DFT results

At the r2SCAN meta-GGA level, Zr<sub>3</sub>Mn<sub>2</sub>Ni (space group P4/mmm) shows an average volume per atom of 18.0 Å^3/atom.

According to r2SCAN meta-GGA, TlUO3F (space group P21/m) has an electron effective mass along b of 11 m₀ and an electron effective mass in a direction tilted 19 degrees from the perpendicular to the ab plane of 35 m₀.

According to r²SCAN+rVV10, PtTe (space group P4<sub>2</sub>/mmc) has a ħω_p of 0.97 eV, a square root of the mean-square Fermi velocity of 3.07 ×10⁵ m/s, a ρλ of 172 ×10⁻¹⁶ Ω m², a smallest intraband plasma frequency of 0.80 eV, a maximum Drude plasma frequency of 1.23 eV and a product of bulk resistivity and mean free path (ρ<sub>0λ</sub>) along the optimal axis of 107 ×10⁻¹⁶ Ω m².

At the r2SCAN meta-GGA level, HfAgIn (space group Cmcm) shows a per-atom electron population of the occupied Hf(5d) states of 3.2, a centroid of the occupied Hf 5d PDOS (E<sub>F</sub> = 0) of -2.01 eV, a per-atom electron population of the occupied Ag(4d) states of 9.7, a centroid of the occupied Ag 4d PDOS (E<sub>F</sub> = 0) of -5.62 eV, a per-atom electron population of the occupied In(5s) states of 1.1 and a centroid of the occupied In 5s PDOS (E<sub>F</sub> = 0) of -6.42 eV.

At the r2SCAN meta-GGA level, Sr2Cu3Ga5 (space group P-4m2) shows a spectral width of the hyperbolic regime of 0.00 eV and an avg. Im ε<sub>inter</sub> for λ from 800 to 2500 nm of 35.

At the r2SCAN meta-GGA level, SrAu3In3 (space group Pmmn) shows a 400–700 nm absorption cross section per volume of a sphere in water in the small-particle limit of 18 μm²/μm³ and a 700–1350 nm absorption cross section per volume of a sphere in water in the small-particle limit of 3.5 μm²/μm³.

At the r2SCAN meta-GGA level, AgHfF<sub>5</sub> (space group Immm) shows an electron band mass of 0.65 m₀.

At the r2SCAN meta-GGA level, Sr<sub>8</sub>CuGa<sub>2</sub> (space group C2/m) shows a bulk modulus of 17.6 GPa.

According to r2SCAN meta-GGA, the Mössbauer hyperfine parameters of 99Ru in monostrontium ruthenate (space group Cmmm) has a δ<sub>IS</sub> (Ru, rel. to Ru metal) of -0.28 mm/s, a quadrupole coupling eQV_zz at the Ru site of -1.47 mm/s, a zz component of the Ru electric-field-gradient tensor in its principal axis system of -19.0 ×10²¹ V/m² and an EFG asymmetry (Ru) of 0.02.

At the r2SCAN meta-GGA level, Ti₂CuB₂ (space group Cmmm, #65) shows a resistivity–mean free path product along the worst axis of 19.4 ×10⁻¹⁶ Ω m².

According to r2SCAN meta-GGA, ZrPd<sub>2</sub>Bi (space group P4/mmm) has a per-atom electron population of the occupied Bi(6p) states of 3.3 and a centroid of the occupied Bi 6p PDOS (E<sub>F</sub> = 0) of -3.57 eV.

According to r2SCAN meta-GGA, Ba<sub>3</sub>CaBi<sub>2</sub>O<sub>9</sub> (space group P-3m1) has a mean Bader charge on barium atoms of 1.61 e, a mean Bader charge on calcium atoms of 1.57 e, a mean Bader charge on bismuth atoms of 2.58 e and a mean Bader charge on oxygen atoms of -1.28 e.

According to r2SCAN meta-GGA, SrAu<sub>4</sub>Sn (space group F-43m) has a bare conduction-electron plasma energy E<sub>p</sub> of 2.70 eV, a lowest plasmon energy ħω_pl of 9.40 eV, a fraction of incident sunlight absorbed by an opaque specimen of 39 %, a daylight transmission at 10 nm thickness of 19 % and an avg. Im ε<sub>inter</sub> for λ from 800 to 2500 nm of 60.

According to r²SCAN+U, Tl<sub>3</sub>Fe<sub>2</sub>PaO<sub>6</sub> (space group P-3m1) has a hole effective mass in the ab plane of 17 m₀ and a hole effective mass along [001] of 5.9 m₀.

According to r²SCAN+rVV10, Rb2ZnCrS4 (space group Fddd) has a per-atom electron population of the occupied Rb(4p) states of 6.0, a VBM-referenced center of mass of the occupied Rb 4p partial DOS of -10.81 eV, a per-atom electron population of the occupied Zn(3d) states of 10, a VBM-referenced center of mass of the occupied Zn 3d partial DOS of -6.68 eV, a per-atom electron population of the occupied Cr(3d) states of 4.8 and a VBM-referenced center of mass of the occupied Cr 3d partial DOS of -2.57 eV.

According to r²SCAN+U+rVV10, V<sub>2</sub>Br<sub>3</sub>Cl<sub>3</sub> (space group P1) has an electron effective mass at 17° from the b axis of 40 m₀.